amorphous SiO₂ surface with 4.1 OH groups per nm², band of the Si-O stretch of OH bonded to Si (mixed with the motion of the slab's own bonds; the lower in wavenumber of 2 such; one mode per cell) at the reacting site before the step O-H* + O-HfI3* → (O)2HfI2* + HI (earlier: HfI4 binds at O-H and loses I as HI), slab model with a cell area of 1.5 nm²; PBEsol (remark: not checked against measurements; one small patch, and a learned potential made the glass); IR intensity per cell from the dynamic dipole normal to the surface 24 km/mol